optB88-vdW predicts that a (001) film of RuNiSi (about 10 Å thick (on the ordered crystal's own axes), with Ir for the outermost Ni) has a computed E$_{g}$ of 0.00 eV.
HSEsol+SOC gives BaIrIn$_{2}$ (110) (space group Cmcm) (4.1 Å film) a computed E$_{g}$ of 0.00 eV.
HSE06 gives Na2CdBr4 (space group Cmmm) a computed E$_{g}$ of 4.21 eV.
r²SCAN predicts that the (101) surface of Rh5Ni4 (space group I4/mmm) (13.2 Å film) has a computed E$_{g}$ of 0.00 eV.
GW (G0W0 from r2SCAN) gives Ga2SSeTe (space group Cm) a computed E$_{g}$ of 1.76 eV.
SOGGA predicts that W$_{4}$Mo$_{5}$ (110) (space group I4/mmm) (6.7 Å film) has a computed E$_{g}$ of 0.00 eV.
PBEsol gives Mg$_{4}$ScRh$_{5}$ (110) (space group P4/mmm) (6.6 Å film) a computed E$_{g}$ of 0.00 eV.
HSEsol gives K$_{2}$HgCl$_{4}$ (space group C2/m) a computed E$_{g}$ of 3.67 eV.
HSEsol gives the (100) surface of BaMg2AgSi (space group I4mm) (6.8 Å film) a computed E$_{g}$ of 0.00 eV.
HSE12 gives Zn$_{5}$SSe$_{3}$Te (space group R3m) a computed E$_{g}$ of 1.60 eV.
sX-LDA predicts that SrCaHgP$_{2}$ (space group Cmc2$_{1}$) has a computed E$_{g}$ of 0.89 eV.
HSEsol predicts that the (110) surface of ScZrRh2 (space group Fm-3m) (6.8 Å film) has a computed E$_{g}$ of 0.00 eV.
HSE06 predicts that CaMgTaN3 (space group P21/m) has a computed E$_{g}$ of 1.91 eV.
HSE06 gives Si$_{4}$C (11$\bar{2}$0) (space group R$\bar{3}$m) (3.5 Å film) a computed E$_{g}$ of 0.00 eV. In experiments on Si0.8C0.2 (alloy, amorphous), the band gap is 2.0 eV (film, plasma-deposited from SiH4 and C2H4).
r²SCAN predicts that Pd$_{3}$InSn (100) (space group C2/m) (19.4 Å film) has a computed E$_{g}$ of 0.00 eV.
HISS gives Ti$_{2}$TaGe$_{6}$ (001) (space group C222) (20.2 Å film) a computed E$_{g}$ of 0.00 eV.
HSE06@PBE gives MgZnO$_{2}$ (010) (space group Pmc2$_{1}$) (16.8 Å film) a computed E$_{g}$ of 3.45 eV. Measurements on Mg0.5Zn0.5O (alloy) find a band gap of 4.5 eV (film).
WC predicts that a (010) slab of zinc tungstate (ZnWO$_{4}$) (space group P2$_{1}$/c) (9.3 Å film) (remark: doubtful: the cells may differ in a second way, such as a distortion that only some of them made, so their differences needn't come from the stated change) has a computed E$_{g}$ of 2.96 eV.
r2SCAN+D4 gives Cs$_{2}$K$_{4}$IBr$_{5}$ (space group Cmmm) a computed E$_{g}$ of 4.43 eV.
LAK predicts that AlBN$_{2}$ (space group R3m) has a computed E$_{g}$ of 4.19 eV.
HSE06 gives MgSnSb$_{2}$ (110) (space group I$\bar{4}$2d) (9.2 Å film) a computed E$_{g}$ of 0.93 eV.
N12-SX predicts that Cd$_{2}$Zn$_{2}$S$_{3}$Te (11$\bar{2}$0) (space group R3m) (10.1 Å film) has a computed E$_{g}$ of 2.21 eV.
HSE06 gives FeNi$_{6}$ (10$\bar{1}$1) (space group R$\bar{3}$) (12.3 Å film) a computed E$_{g}$ of 0.00 eV.
HSE06 predicts that Ir$_{3}$Rh (111) (space group Pm$\bar{3}$m) (8.8 Å film) has a computed E$_{g}$ of 0.00 eV.
HISS predicts that YNi$_{4}$Ga$_{2}$Al (space group R$\bar{3}$m) has a computed E$_{g}$ of 0.00 eV.
PBEsol gives SrCaO$_{2}$ (space group P4/mmm) a computed E$_{g}$ of 3.23 eV.
HSE06 gives CsRb$_{4}$F$_{5}$ (100) (space group C2/m) (17.4 Å film) a computed E$_{g}$ of 5.42 eV.
PBEsol predicts that ZrTiAg (space group P4/nmm) has a computed E$_{g}$ of 0.00 eV.
HSE12s gives Fe2GeO5 (space group Cmcm) a computed E$_{g}$ of 3.49 eV.
r²SCAN gives K2RbAg3O6 (space group P2/m) a computed E$_{g}$ of 0.97 eV.
sX-LDA gives Pb$_{2}$SnS$_{3}$ (100) (space group Imm2) (8.3 Å film) a computed E$_{g}$ of 1.37 eV.
OFR2 gives In$_{2}$ScAgPd$_{2}$ (space group I4mm) a computed E$_{g}$ of 0.00 eV.